rock-salt MgO supercell with 1 of its 16 Mg atoms replaced by Be, (111)-oriented film under +2% biaxial strain, space group Cm / DD-PBE0 on r2SCAN+rVV10 geometries (remark: not checked against measurements) / calculated band gap Eg 7.44 eV
an adatom of Al on free-standing monolayer 1T-HfSe2 / HSE06 hybrid DFT (remark: a charge is only barely stable) / q at EF = E_VBM + Eg/2 1 e / q_max (stable charge states) 2 e / lower limit of the stable charge-state range 0.00 e
amorphous multicomponent oxide with In, Ga and Zn cations in a mole ratio of 10:1:1, O atom (neighbours In at 2.04 Å (which has 5 O), In at 2.14 Å (5 O), In at 2.17 Å (6 O)), non-defective cell, melt-quench realization 4, spectrum broadened by 1 eV, photon energies calibrated using the experimental ZnO peak / r2SCAN with a full core hole (remark: not checked against measurements; a learned potential made the glass) / O K-edge XAS peak cross-section (1st of 3 peaks) 1.08 Mb / absolute height of the 2nd of 3 peaks in the oxygen K-edge absorption spectrum 0.76 Mb / O K-edge absorption cross section at the 3rd of 3 peaks 0.39 Mb
gaseous SiF3(OH), name: trifluoro(hydroxy)silane / ωB97M-V without VV10//ωB97X-D3(BJ) (remark: not checked against measurements) / orientationally averaged static electronic polarizability 4.00 Å3
MeSH adsorbed on Mo(110), with half a layer of O in threefold hollows (2×1), coverage 0.89 per nm², reacted: split into CH3S (on Mo) and H (on Mo), 1 S-H bond opened / RPBE (remark: not checked against measurements; other products may be lower) / reactive adsorption energy E_ads vs. gas-phase adsorbate (more negative = stronger binding) -1.26 eV
Al(CH3CH(CH2)CH3)3 adsorbed on Al/Co-terminated CoAl(110) / rev-vdW-DF2 (remark: this method missed its lab check; some starts fell apart, so it may be short-lived) / E_ads (negative if bound) -1.84 eV / formation energy relative to Al(s), CH4(g) and H2(g) 5.96 eV
amorphous In-Ga-Zn oxide (In:Ga:Zn = 1:1:2), In atom (bonded to 5 O at 2.03 to 2.30 Å), defect-free, quenched sample 2 / HSE06 on r2SCAN geometries (remark: such values missed their lab check, which had only other elements; a learned potential made the glass) / indium-115 quadrupolar coupling C_Q -235 MHz
gas-phase dissociation RhCp(PH3) → Rh(PH3) + Cp / r2SCAN-D4//ωB97X-D3(BJ) (remark: not checked against measurements; a ground state's spin is unsure) / bond dissociation energy D_0 3.03 eV
gas-phase reaction CrO2Cl2 + HCOOH → CrO2(HCOO)Cl + HCl / transition-state theory with Eckart tunneling on CCSD(T)//ωB97X-D3(BJ) (remark: the same calculation in ωB97M-V missed its lab check on rates; its basis overbinds saddles with such heavy atoms, so the barrier is probably too low) / log10 of the high-pressure-limit rate constant (cm³ molecule⁻¹ s⁻¹) at 100 °C -22.6 / log10 of the high-pressure-limit rate constant (cm³ molecule⁻¹ s⁻¹) at 200 °C -21.0 / log10 of the high-pressure-limit rate constant (cm³ molecule⁻¹ s⁻¹) at 300 °C -19.8 / log10 of the high-pressure-limit rate constant (cm³ molecule⁻¹ s⁻¹) at 400 °C -19.0
Σ3 (110) twist grain boundary in diamond-cubic Ge / r2SCAN meta-GGA (remark: not checked against measurements) / γGB 0.646 J/m² / grain-boundary free volume per unit area 0.15 Å
Si-H scission by OH⁻ (aq., SiH(GeH3)F-H cluster for SiGe), associative attack at 1 molar etchant, with 3 more water molecules included explicitly / DLPNO-CCSD(T)/CBS//B3LYP-D4 plus ωB97M-V/SMD solvation (remark: this method missed its lab check; in ωB97M-V/SMD it lies below a neighboring minimum, so is no barrier from that side) / relative Gibbs energy of the third transition state (hydrogen transfer, 25 °C, separated reactants = 0) 14.6 kJ/mol
gas-phase dissociation AlH2(NEtMe)⁺ → AlH2⁺ + NEtMe / ωB97M-V//ωB97X-D3(BJ) (remark: not checked against measurements) / reaction energy for dissociation at 0 K 3.06 eV
single N-for-O substitution in an amorphous oxide with cation composition In:Ga:Zn = 5:1:3, on a host O site, original nearest neighbours Zn (1.90 Å), Zn (2.10 Å), In (2.11 Å) and In (2.15 Å) / HISS (remark: a learned potential made the glass; not checked against measurements, and a related check on crystals missed; one site in one model) / trap depth Ec − Et (1+/1-) 1.01 eV / trap level Et − Ev (1+/1-) 2.07 eV
diamond cubic Si (space group Fd-3m), complex formed by substitutional N and substitutional S (N_Si–S_Si), charge 0, C3v symmetry, local vibrational mode: the only one, 2-fold degenerate / PBEsol at r2SCAN's lattice / harmonic vibrational frequency (64-site supercell, single k-point) 670 cm⁻¹
zinc-blende GaAs, Ga self-interstitial (Ga_i), charge state +1 / r2SCAN meta-GGA / atoms-in-molecules (AIM) charge of one gallium atom 0.0 Å from the defect's center 0.32 e / mean QTAIM charge q(Ga) of 4 atoms 2.6 Å from the centre of the defect 0.62 e / mean QTAIM charge q(As) of 6 atoms 2.9 Å from the centre of the defect -0.67 e / mean QTAIM charge q(Ga) of 5 atoms 4.7 Å from the centre of the defect 0.67 e
gas-phase reaction B(OiPr)3 → BH(OiPr)2 + Me2CO / transition-state theory on CCSD(T)//PBE0-D3(BJ) (remark: not checked against measurements) / base-10 logarithm of the high-pressure limiting rate constant (in s⁻¹) at 200 °C -17.4 / base-10 logarithm of the high-pressure limiting rate constant (in s⁻¹) at 300 °C -11.9 / base-10 logarithm of the high-pressure limiting rate constant (in s⁻¹) at 400 °C -8.0